First-principles data

wurtzite gallium nitride, Zn–Cd defect pair (Zn_Ga–Cd_Ga), charge 0, spin 1, about C1 symmetry, nucleus: Ga with 4 N at 1.90 to 1.95 Å, 3.36 Å from the atom with the most spin; DD-PBE0 on HSE06 geometries (remark: the isotropic part lacks core polarization); isotropic hyperfine parameter a(⁶⁹Ga): -41.9 MHz; b(⁶⁹Ga) (axial hf term, A∥ = a + 2b): 0.87 MHz